the (010) Cs2NiPo2 surface (space group Immm, #71) (12.6 Å film) was studied in r²SCAN, where its average distance from each atom to its closest neighbor equals 3.098 Å, its film thickness measured between the outermost atomic centers equals 11.89 Å and its minimum interatomic distance equals 2.653 Å.
Within r²SCAN, the (100) surface of Y3CBi (space group P4/mbm) (10.3 Å film) is found to have an average distance from each atom to its closest neighbor of 2.556 Å, a film thickness measured between the outermost atomic centers of 9.800 Å and a minimum interatomic distance of 2.244 Å.